Simulation summary

rhombohedral Cu3Y3P4 in #166
functional: DFT (r2SCAN)
volumetric mass density: 5.36 g/cm³
decomposition energy ΔE_d (compound minus competing phases): 34 meV/atom
atomisation energy per atom: 4.91 eV/atom
density of states at the Fermi level: 0.08 per eV per atom

tetragonal Al2CoFe in #139, (111) surface plane
functional: DFT (r2SCAN)
γ_surf: 2.43 J/m^2

monoclinic OsReV2TaHf in #8
functional: DFT (r2SCAN)
net magnetization: 0.00 μ_B/atom

monoclinic Mg5Pb5Ag8Li2S20 in #5, neutral vacancy on the silver sublattice
functional: r2SCAN+rVV10
M_tot(with vacancy) − M_tot(pristine): 0.00 μB

triclinic Zr7AuSr16O32 in #2
functional: DFT-PBEsol
average volume per atom: 15.1 Å³ per atom

hexagonal BiAlB2O6 in #176
functional: DFT (r2SCAN)
average volume per atom: 10.2 Å³ per atom

orthorhombic VNbTa6P8 in #25, (102) surface plane
functional: DFT-PBEsol
γ_surf: 2.65 J/m^2

monoclinic ordered SrHf0.5Zr0.5O3 in #14
functional: DFT (r2SCAN)
volumetric mass density: 6.52 g/cm³
decomposition energy ΔE_d (compound minus competing phases): 0 meV/atom
atomisation energy per atom: 6.89 eV/atom